DFT results

* bilayer of GaSe-type GaInSe2 (Se-Ga-In-Se from the bottom) on SnSe2 sliding from AbC AbbA to AbC BccB stacking, atomic planes listed from the bottom, A/B/C for anions, layers strained to share one in-plane unit cell: rev-vdW-DF2 (remark: not checked against measurements; sensitive to the choice of valence shells) interlayer binding energy (in AbC AbbA stacking) 17.20 meV/Å², sliding barrier (out of AbC AbbA stacking) 24.95 meV per unit cell, sliding barrier per area (out of AbC AbbA stacking) 1.923 meV/Å², sliding barrier (out of AbC BccB stacking) 14.57 meV per unit cell, peak interlayer shear stress (out of AbC AbbA stacking) 405 MPa
* stack of 6 WS$_2$ monolayers in AbA/BcB/AbA/BcB/CaC/AbA order from the bottom, stacking listed bottom to top, anions in uppercase: optB86b-vdW (remark: not checked against measurements; this method probably binds layers somewhat too strongly) interlayer binding energy (per interface) 25.14 meV/Å²
* 1L-WS$_2$/1L-MoS$_2$/1L-WS$_2$ (AbA CaC AbA), atomic planes listed from the bottom, A/B/C for anions, layers strained to share one in-plane unit cell: rev-vdW-DF2 (remark: not checked against measurements; this method probably binds layers somewhat too strongly) interlayer binding energy (per interface) 22.51 meV/Å²
* HfSSe (Se-Hf-S from the bottom) on ZrS$_2$ bilayer sliding from AbC AbC to AbC BcA stacking, atomic planes listed from the bottom, A/B/C for anions, layers strained to share one in-plane unit cell: DFT-LDA (remark: not checked against measurements; the LDA lacks long-range dispersion) interlayer binding energy (in AbC AbC stacking) 13.69 meV/Å²
* stack of α-In2Se3-type Ga2Se3 (fourfold side down), α-In2Se3-type Ga2Se3 (fourfold side up) and α-In2Se3-type Ga2Se3 (fourfold side down) (bottom to top) in AbBcA BcAaB AbBcA stacking, stacking listed bottom to top, anions in uppercase: optB86b-vdW (remark: not checked against measurements; sensitive to the choice of valence shells) interlayer binding energy (per interface) 19.88 meV/Å²
* bilayer of α-In2Se3-type Al2Te3 (fourfold side down) sliding from AbBcA BcCaB to AbBcA CaAbC stacking, stacking listed bottom to top, anions in uppercase: DFT-LDA (remark: not checked against measurements; rough, as the gap is nearly or fully closed; the LDA lacks long-range dispersion) interlayer binding energy (in AbBcA BcCaB stacking) 10.88 meV/Å²
* 4-layer stack of BN in Ab Ca Ac Cb stacking, stacking listed bottom to top, anions in uppercase: rev-vdW-DF2 (remark: not checked against measurements; this method probably binds layers somewhat too strongly) interlayer binding energy (per interface) 21.11 meV/Å²
* AbA CaC AcA CbC stacking polytype of 4-layer WSe$_2$, stacking listed bottom to top, anions in uppercase: rev-vdW-DF2 (remark: not checked against measurements; sensitive to the choice of valence shells) interlayer binding energy (per interface) 22.65 meV/Å²
* antiparallel-stacked SnS$_2$ bilayer (interlayer sliding, AbC AcB → AbC BaC), biaxially strained by +2%, stacking written from the bottom layer up, anion sites capitalized: optB86b-vdW (remark: not checked against measurements; this method probably binds layers somewhat too strongly) interlayer binding energy 19.81 meV/Å², sliding barrier 21.91 meV per unit cell, sliding barrier per area 1.806 meV/Å²